Compound; Space group; Case; Theory; Remark; Result; experiment
w-boron nitride; P63mc; -; HSE06+D3(BJ); -; calculated band gap Eg 6.5 eV; BN (hexagonal, P63/mmc): band gap 6.0 eV (direct)
NbTeSe; -; ultrathin sheet; HSEsol; doubtful: this k-mesh is coarse for a metal; work function Φ 4.9 eV; -